D022 TaNi3 (I4/mmm), (001) surface, ending in TaNi over 2 Ni | DFT (r2SCAN) | work function φ 4.50 eV
Al2 C1 Mo3(1 1 1) slab (P4<sub>1</sub>32), terminated by Al over Mo<sub>3</sub>C | DFT (r2SCAN) | work function φ 4.02 eV
Sc2 Si4 V3(0 0 1) slab (P4<sub>1</sub>2<sub>1</sub>2), terminated by half a layer of V over Sc | DFT (r2SCAN) | work function φ 3.72 eV
Ag2 Ba1 In5(0 1 1) slab (Immm), terminated by Ba over In | DFT (r2SCAN) | work function φ 2.23 eV
La10 O3 Si8(10-10) slab (P6/mmm), terminated by half a layer of La<sub>2</sub>O<sub>2</sub> over La | DFT (r2SCAN) | work function φ 2.26 eV
Co3 Ge2(01-12) slab (R-3m), terminated by Co over Ge | DFT (r2SCAN) | work function φ 4.63 eV
As1 Cu1 Ge1 Se1(10-11) slab (R3m), terminated by half a layer of Cu over As | DFT (r2SCAN) | work function φ 5.43 eV
Cu2 S2 Se1 Sn1(1 1 0) slab (Cmc2<sub>1</sub>), terminated by SnSe over CuS | DFT (r2SCAN) | work function φ 5.06 eV
stannite copper manganese tin selenide(1 0 3) slab, terminated by half a layer of Mn over Se | DFT (r2SCAN) | work function φ 5.29 eV
In4 Sr1(0 0 1) slab (C2/m), terminated by In over In and Sr | DFT (r2SCAN) | work function φ 4.08 eV
Cu1 Fe1 Sb1(1 0 1) slab (P4/nmm), terminated by Cu over Fe | DFT (r2SCAN) | work function φ 4.09 eV
epsilon-NiIn(10-11) slab (P6/mmm), terminated by half a layer of Ni over In | DFT (r2SCAN) | work function φ 4.32 eV
Mg1 Nb3 O8(4 0 -1) slab (Cm), terminated by 0.5 O (out of 2 O) over O | DFT (r2SCAN) | work function φ 4.29 eV
Al12 Ru4 Y3(10-11) slab (P6<sub>3</sub>/mmc), terminated by 3 Al (out of 4 Al) over Al | DFT (r2SCAN) | work function φ 4.12 eV
L12 FePt3 (Pm-3m), (100) surface, ending in 2 Pt over FePt | DFT (r2SCAN) | work function φ 5.29 eV
delta-Pd<sub>2</sub>Al<sub>3</sub>(10-10) slab, terminated by half a layer of Al over PdAl | DFT (r2SCAN) | work function φ 4.21 eV
Cu2 Ga1 O7 Sr2 Y1(4 1 1) slab (Ima2), terminated by Sr over Cu<sub>2</sub>O<sub>4</sub> (out of Cu<sub>2</sub>O<sub>5</sub>) and Y<sub>2</sub>O | DFT (r2SCAN) | work function φ 4.36 eV
rock-salt yttrium monobismuthide(1 1 0) slab (Fm-3m), terminated by half a layer of YBi over YBi | r2SCAN+rVV10 | work function φ 4.03 eV
Ca3 In2 Zn4(2 0 -1) slab (C2/m), terminated by Ca over Zn | DFT (r2SCAN) | work function φ 2.48 eV
filled skutterudite EuFe<sub>4</sub>P<sub>12</sub>(1 1 0) slab, terminated by P over 2 P | DFT (r2SCAN) | work function φ 4.57 eV
Ge2 In1 La2(1 0 0) slab (P4/mbm), terminated by half a layer of In over Ge | DFT (r2SCAN) | work function φ 3.55 eV
Ge1 Rh2 Sb1(0 1 0) slab (Pmc2<sub>1</sub>), terminated by Ge over Rh | DFT (r2SCAN) | work function φ 4.42 eV
Sc8CoNi2 (C2/m), (001) surface, ending in Sc over Sc and Co | DFT (r2SCAN) | work function φ 2.89 eV
Bi2Ru2O7 (Fd-3m), (100) surface, ending in Bi (out of Bi2Ru2) over 3 O (out of 5 O) and O | DFT (r2SCAN) | work function φ 3.29 eV
Fe7 Ir1(1 0 0) slab (P4/mmm), terminated by Fe<sub>3</sub>Ir over 4 Fe | DFT (r2SCAN) | work function φ 4.93 eV
ScB2C2 (Pbam), (001) surface, ending in half a plane of Sc over B2C2 | DFT (r2SCAN) | work function φ 3.03 eV
D024 TiPd<sub>3</sub>(10-10) slab (P6<sub>3</sub>/mmc), terminated by TiPd over 4 Pd | DFT (r2SCAN) | work function φ 4.57 eV
Hf3 Si1(1 0 1) slab (I4/mmm), terminated by Si over Hf | DFT (r2SCAN) | work function φ 4.14 eV
Zr6CO (R32), (10-11) surface, ending in half a plane of Zr over Zr and O | DFT (r2SCAN) | work function φ 3.16 eV
Ge1 Ir1 V1(3 1 1) slab (F-43m), terminated by half a layer of Ir over V | DFT (r2SCAN) | work function φ 3.89 eV
Ga1 Pd1 Sm1(1 0 1) slab (Pnma), terminated by Sm over Pd, Sm and Ga | DFT (r2SCAN) | work function φ 3.05 eV
orthorhombic manganese monophosphide(1 0 0) slab, terminated by half a layer of Mn over P | DFT (r2SCAN) | work function φ 4.14 eV